Simulation summary

BLYP run on CaCu2Zn2 (100) surface (space group No. 139), 6.2 Å film finished: electron work function = 2.6 eV
HSE06 run on TaNb10 (100) surface (space group No. 12), 16.2 Å film finished: electron work function = 4.0 eV
r2SCAN+rVV10 run on RhPtGe2 (100) surface (space group No. 31), 9.1 Å film finished: electron work function = 4.8 eV
SOGGA run on V3Cr2Al2 (10-11) surface (space group No. 166), 14.3 Å film (remark: doubtful) finished: electron work function = 4.3 eV
r2SCAN+rVV10 run on ScHfCoZn (110) surface (space group No. 99), 6.7 Å film finished: electron work function = 4.0 eV
LDA run on Hf4SnSe9Te (space group No. 8), two-dimensional structure, 2 layers (remark: doubtful) finished: electron work function = 5.6 eV
LDA run on VO (space group P4/nmm), (100) surface, 9.8 Å film finished: electron work function = 3.7 eV
optB86b-vdW run on As2S2Se, lead incorporated on the arsenic sublattice (site 2 of 2) in a sheet, 1 in 8 (remark: doubtful) finished: electron work function = 5.9 eV
r2SCAN+SOC run on Y3GeTe2 (10-10) surface (space group No. 164), 11.0 Å film finished: electron work function = 3.4 eV
PBEsol run on Mn2TiSe4 (space group Cm), (010) surface, 5.2 Å film finished: electron work function = 5.2 eV
PBEsol run on LaCuCoP2 (100) surface (space group No. 119), 5.9 Å film finished: electron work function = 3.9 eV
optPBE-vdW run on TiCoNi2Al2 (space group Cmmm), (010) surface, 18.6 Å film finished: electron work function = 4.9 eV
LDA run on Y2SbTe (110) surface (space group No. 123), 18.3 Å film (remark: doubtful) finished: electron work function = 3.6 eV
r2SCAN+rVV10 run on Ag2Zn8Ga (001) surface (space group No. 12), 12.7 Å film finished: electron work function = 4.4 eV
HISS run on Ir4CuGa3 (100) surface (space group No. 139), 8.5 Å film finished: electron work function = 5.1 eV
r2SCAN run on W3Al8 (space group C2/m), (100) surface, 13.4 Å film finished: electron work function = 4.2 eV
vdW-DF run on La6In2N, (111) film, about 12 Å thick (on the ordered crystal's own axes), with Fe for the outermost In (remark: doubtful) finished: electron work function = 2.1 eV
r2SCAN run on ThPd2Ge2, (100)-oriented film, about 8 Å thick finished: electron work function = 4.2 eV
PBEsol run on TaSe2, sheet finished: electron work function = 5.4 eV
rMS-RPBEl run on Mg2Rh2Al (100) surface (space group No. 127), 12.6 Å film finished: electron work function = 3.5 eV
PBEsol run on La3RhAu, (110)-oriented film, about 12 Å thick (on the ordered crystal's own axes) finished: electron work function = 2.9 eV
HSEsol run on Pt7Ag2 (space group P-31m), (0001) surface, 20.7 Å film finished: electron work function = 5.8 eV
PBEsol run on CaNiSi3 (space group I4mm), (100) surface, 4.0 Å film finished: electron work function = 4.2 eV
r2SCAN run on Mo2VO6 (001) surface (space group No. 136), 16.6 Å film (remark: doubtful: the cell's symmetry or starting geometry may have kept it from a lower structure) finished: electron work function = 4.4 eV
HSE12 run on Cu8Si (100) surface (space group No. 139), 7.5 Å film finished: electron work function = 4.3 eV
r2SCAN run on Co3Al4 (space group R-3m), (10-11) surface, 3.4 Å film finished: electron work function = 4.1 eV
r2SCAN run on L21 ScPd2Al (110) surface, 11.1 Å film finished: electron work function = 3.9 eV
HSE06 run on ordered W0.5Mo0.5Ge, (11-20)-oriented film, about 10 Å thick finished: electron work function = 4.5 eV
HSE12s run on Mg2Si (311) surface (space group No. 225), 5.7 Å film finished: electron work function = 4.4 eV
r2SCAN run on MgZr2N (space group R3m), (11-20) surface, 6.5 Å film finished: electron work function = 3.0 eV
r2SCAN+rVV10 run on W2CoPt (100) surface (space group No. 139), 9.4 Å film finished: electron work function = 4.7 eV
r2SCAN run on YAsSe (010) surface (space group No. 62), 9.6 Å film finished: electron work function = 4.8 eV